Formula; Symmetry; Theory; Remark; Enthalpy of mixing ΔH_mix from the C2 end members Be2Si2NAs3 and Be2Si2SbAs3 [meV per atom]
Be4Si4SbNAs6; P1; WC; doubtful: it includes the strain energy of another functional's geometry; 68.86